Computed values

According to r²SCAN, a neutral vacancy on the Y sublattice (next to 6 Al and 1 Pt) in Y$_4$PtAl$_3$ (Pmm2) (32-atom cell) has a D(E) averaged from about 0.4 eV below to about 0.4 eV above E$_F$ of 0.762 states/eV per atom.

According to MACE-MPA-0 (machine-learned potential), Ti$_4$CrPd$_3$(110) (P4/mmm) (4.1 Å film) has a surface energy of 1.71 J m⁻².